Computed values

nickel chromium selenide Ni2Cr2Se5 [No. 143]
functional: r²SCAN+rVV10
density: 6.26 g/cm³
energy above competing phases: 14 meV/atom
cohesive energy: 4.03 eV/atom
states at Fermi level: 0.17 per eV per atom

BiGeTe [No. 164]
functional: vdW-DF3-opt2
density: 7.41 g/cm³
energy above competing phases: 115 meV/atom
states at Fermi level: 0.09 per eV per atom

Ni-Pd compound Ni2Pd3 [No. 129]
functional: DFT (r2SCAN)
density: 10.95 g/cm³
energy above competing phases: 47 meV/atom
cohesive energy: 4.29 eV/atom
states at Fermi level: 1.21 per eV per atom

Mn-In-Al compound MnInAl2 [No. 129]
functional: DFT (r2SCAN)
density: 5.29 g/cm³
energy above competing phases: 29 meV/atom
cohesive energy: 3.37 eV/atom
states at Fermi level: 0.36 per eV per atom

Fe2TiO5 [Pc]
functional: r²SCAN+U
density: 4.80 g/cm³
observed: Fe2TiO5 (pseudobrookite, Cmcm): density 4.39 g/cm³ (calculated from unit cell, X-ray)

K6Ag6BrF23 [No. 8]
functional: DFT (r2SCAN)
density: 3.73 g/cm³
energy above competing phases: 42 meV/atom
cohesive energy: 3.06 eV/atom

Nb2SiO7 [No. 22]
functional: r²SCAN+rVV10
density: 3.78 g/cm³
energy above competing phases: 97 meV/atom
cohesive energy: 6.70 eV/atom

Hf3O5 [C2/m]
functional: DFT (r2SCAN)
density: 9.60 g/cm³
energy above competing phases: 268 meV/atom
cohesive energy: 7.46 eV/atom
states at Fermi level: 0.18 per eV per atom

scandium indium nitride ScInN2 [No. 10]
functional: DFT (r2SCAN)
density: 6.00 g/cm³
cohesive energy: 4.97 eV/atom

cesium magnesium germanide Cs2MgGe4 [No. 63]
functional: DFT (r2SCAN)
density: 3.75 g/cm³
energy above competing phases: 55 meV/atom
cohesive energy: 2.88 eV/atom

Ba2MoSnAs4 [P1]
functional: DFT (r2SCAN)
density: 5.84 g/cm³
energy above competing phases: 129 meV/atom
cohesive energy: 3.76 eV/atom
states at Fermi level: 0.42 per eV per atom

thorium nitride [No. 194]
functional: DFT (r2SCAN)
density: 11.70 g/cm³
energy above competing phases: 432 meV/atom
cohesive energy: 6.66 eV/atom
states at Fermi level: 0.67 per eV per atom
observed: ThN (Fm-3m): density 11.9 g/cm³, cohesive energy 1426 kJ/mol (heats of formation)